According to r2SCAN, germanium-doped Hf0.5Zr0.5O2 in the polar Pca2_1 phase, Ge on 6.25% of cation sites ((111) film, -1% biaxial strain, Hf15Zr15Ge2O64 SQS cell, homogeneous polarization switching via the tetragonal phase) (remark: not checked against measurements; the tetragonal structure is distorted) has a polarization reversal barrier of 28.5 meV per formula unit, an E_reversed − E_initial (dopants fixed in place) of 5.1 meV per formula unit and a Ps along c (ΔP/2) of 44.0 μC/cm².